Computed values

formula  case  theory  remark  result
bare Al(111)  surface Al atom (bonded to 7 Al, and to C of the adsorbate; 0.2 Å above the adsorbate-free surface's top heavy atom) beside the adsorbed product of the step OMe* → H2C=O* + H* (earlier: OMe is adsorbed alone), coverage 0.91 per nm²  RPBE ΔSCF on r2SCAN+rVV10 geometries  its lab check passed, but had no case like this; the product may have lower forms  Al 2p3/2 core-level binding energy (CLBE, Fermi-level reference, aligned to one measured peak) 72.71 eV; Al 2p3/2 CLS relative to the substrate component 0.07 eV
pristine AlN(10-10)  surface Al atom (bonded to 3 N, and to N of the adsorbate; level with the adsorbate-free surface's top heavy atom) beside intact adsorbed SiH3(NiPr2), adsorption density 1.08 nm⁻²  PBEsol ΔSCF on r2SCAN+rVV10 geometries  its lab check passed, but had no case like this; its calibration, in a metal, may not carry over; at best metastable, as a reacted form is lower  EB(Al 2p3/2) (adsorbate-free surface E_vac = 0, calibrated to one experimental line) 77.98 eV